Calculated properties

CoNi2Zn (P4mm)
functional: PBEsol+SOC
magnetic moment: 0.55 μ_B/atom

MnPt6Ni (P4/mmm)
functional: PBEsol+SOC
magnetic moment: 0.58 μ_B/atom

Ti2MnPd2CoAl2 (P-4m2)
functional: N12
remark: doubtful
magnetic moment: 0.04 μ_B/atom

La3NdTe4Cl4 (Fmm2)
functional: PBEsol
magnetic moment: 0.25 μ_B/atom

NiAuPd3Ag (P-6m2)
functional: LDA
magnetic moment: 0.17 μ_B/atom

Mn3Sn2 (Pnma)
functional: r²SCAN
magnetic moment: 1.88 μ_B/atom

Nb2MnPd9 (P4/mmm)
functional: PBEsol+SOC
magnetic moment: 0.42 μ_B/atom

ScMn6Al2Ge4 (P-6m2), magnetic moments reversed on every other (0001) plane
functional: TASK
magnetic moment: 0.00 μ_B/atom

NiRuF6 (P312), -2% strain applied along the [1-100] axis
functional: r²SCAN
magnetic moment: 0.50 μ_B/atom

TiCo6Al6 (Immm)
functional: BEEF-vdW
magnetic moment: 0.24 μ_B/atom

CsDyS2 (R-3m), using the CsLuS2 cell parameters
functional: HSE06
magnetic moment: 1.25 μ_B/atom

IrCo2PtSi4 (Pmmm), on the lattice of IrCo2NiSi4
functional: MVS
magnetic moment: 0.20 μ_B/atom